r²SCAN gives Y3AgAl3 (C2/m) a volume of 23.8 Å³ per atom.